trigonal ordered In0.125Ga0.5Al0.375Se (P3m1), silicon on the aluminum site (Si_{Al}) (site 1 of 3), 1 in 12 by r²SCAN+D3(BJ) (remark: doubtful: the moment doesn't fit the electron count, so bands are partly filled on this k-mesh) -> theoretical largest Eg near the Fermi energy 0.501 eV, theoretical occupied-unoccupied gap 0.000 eV
trigonal ordered HfS0.4Se1.2Te0.4 (P3m1), neutral selenium-site vacancy (V_{Se}) (site 1 of 6), 45-atom cell, from the pure elements by r²SCAN+D3(BJ) -> E_form 4.22 eV
GeSi3C3Sn (C2), B substituting for C (site 4 of 4), 1 in 12 by MACE-MPA-0 (machine-learned potential) -> substitutional energy 0.16 eV
monoclinic ordered Cs2S0.5Te0.25Se0.25 (C2/m) by PBEsol (remark: doubtful: it relaxed to a cell whose proportions differ from the given one's by over 8%) -> B0 14 GPa
monoclinic NiCu2Sn4 (001) surface (C2/m), 10.3 Å film by PBEsol -> electronic density of states near the Fermi level (within about 0.2 eV) 0.402 states/eV per atom
CaCu2Zn2 (I4/mmm) by r²SCAN+D3(BJ) -> electronic density of states near the Fermi level (within about 0.4 eV) 0.437 states/eV per atom
tetragonal La5PtZn4 (P4/mmm) by PBEsol -> electronic density of states near the Fermi level (within about 0.2 eV) 0.961 states/eV per atom
hexagonal Bi2Si3O9 (P63/m) by r2SCAN -> formation energy from the elements -2.48 eV atom⁻¹
orthorhombic HfTi2C (Cmmm) by PBEsol -> average volume per atom 15.2 Å³ per atom
rock-salt GaN (Fm-3m), sodium on the gallium site (Na_{Ga}), 1 in 27 by r2SCAN -> unit cell dimension a 4.230 Å, average distance from the impurity site to the 6 nearest atoms 2.255 Å, relative variation of the volume per atom 0.907 %
In2Al2AsSb3 (P1), (010) surface, 8.8 Å film by HSE06 -> theoretical band gap 1.38 eV
Zn3S2Te (P63mc) by HSE03+SOC -> theoretical band gap 0.71 eV
hexagonal Hf4GaGeC2 (P-6m2) by PBEsol (remark: without LO-TO splitting) -> highest-frequency Γ mode without LO–TO splitting 606 1/cm
Tl5BiTe4 (C2/m), (100) surface, 9.6 Å film by r2SCAN -> E_surf 0.13 J/m²
monoclinic Ba2BiSbO6 (010) surface, 9.0 Å film by HSE06 -> theoretical smallest valence-to-conduction band gap at the same k-point 1.706 eV
BaSr3Au8Al4Sn4 (I4mm) by SOGGA11 -> formation energy from the elements -0.69 eV atom⁻¹
trigonal ordered Hf0.5Zr0.5NbN2 (P3m1), bismuth on the niobium site (Bi_{Nb}) (site 1 of 2), 1 in 8 by r2SCAN -> unit cell dimension a 3.104 Å, c 11.08 Å, average distance from the impurity site to the 6 nearest atoms 2.428 Å, relative variation of the volume per atom 3.050 %
trigonal Ti4Nb3Pt2 (P-3m1) by PBEsol -> average volume per atom 15.8 Å³ per atom
Ca2Pt2Ge (Fdd2), neutral Ge-on-Pt antisite, 30-atom cell by PBEsol -> electronic density of states near the Fermi level (within about 0.4 eV) 0.398 states/eV per atom
Co5Ni7B4 (P1) by r2SCAN (remark: doubtful: the cells may differ in a second way, such as a distortion that only some of them made, so their differences needn't come from the stated change) -> mean nearest-neighbour distance 2.084 Å, mean bond length at the Ni site for 2-fold coordination 2.108 Å, mean bond length at the Co site for 2-fold coordination 2.131 Å
orthorhombic Nb2Co3Cu (110) surface (Ama2), 8.5 Å film by HSE12s -> theoretical band gap 0.00 eV
Mn2Fe3Pd3Ni2 (P4mm), Pt substituting for Ni (next to 4 Fe, 4 Mn and 4 Ni), 25% Pt by r2SCAN (remark: not the ground state) -> electronic density of states near the Fermi level (within about 0.4 eV) 0.606 states/eV per atom, spin polarisation near the Fermi level -57.59 %, total spin moment ms of the cell 39 Bohr magnetons, maximum site-projected spin moment 3.985 Bohr magnetons
hexagonal BaRh3Ge2 (P6/mmm), yttrium on the barium site (Y_{Ba}), 1 in 6 by vdW-DF3-opt1 -> electronic density of states near the Fermi level (within about 0.4 eV) 0.364 states/eV per atom
rhombohedral MgVF6 (R-3) by SOGGA -> spin polarisation near the Fermi level 99.45 %, maximum site-projected spin moment 0.964 Bohr magnetons
hexagonal Hf4SnC2Se (11-20) surface (P-6m2), 6.7 Å film by r2SCAN -> WF 3.61 eV
tetragonal LaAuGa2Al4 (P4/mmm), cadmium on the gallium site (Cd_{Ga}), 1 in 8 by r2SCAN -> electronic density of states near the Fermi level (within about 0.4 eV) 0.222 states/eV per atom
orthorhombic ordered Ga0.5Al0.5Sb (100) surface (Pmn21), 17.3 Å film by HSE06 -> mean nearest-neighbour distance 2.647 Å, slab thickness between the outermost nuclei 15.69 Å, shortest interatomic distance d_min 2.611 Å
orthorhombic Mg6ZnGa (Fmmm) by HSE06 -> electronic density of states near the Fermi level (within about 0.4 eV) 0.348 states/eV per atom
Ta4ZnGaC2 (P-6m2), (11-20) surface, 6.2 Å film by optB88-vdW -> theoretical band gap 0.00 eV
SeS2 (P1), In substituting for Se (site 1 of 2), 1 in 12 by r²SCAN+D3(BJ) (remark: doubtful) -> total spin moment ms of the cell 0.998 Bohr magnetons
tetragonal ordered Sr0.5Ca0.5IrSi (P4mm), neutral iridium-site vacancy (V_{Ir}), 24-atom cell by r2SCAN -> mean radial displacement of the defect's first coordination shell (positive outward) -0.189 Å, max. displacement of host atoms 0.233 Å
tetragonal YScAg4 (101) surface (P4/mmm), 10.0 Å film by vdW-DF3-opt2 -> electronic density of states near the Fermi level (within about 0.2 eV) 0.576 states/eV per atom